Computed values

NeVOF2 (space group P4mm) / r²SCAN+rVV10 / formation energy -2.40 eV per atom
LaWMo3N5 (space group Pmmm) / DFT-r2SCAN / formation energy -0.82 eV per atom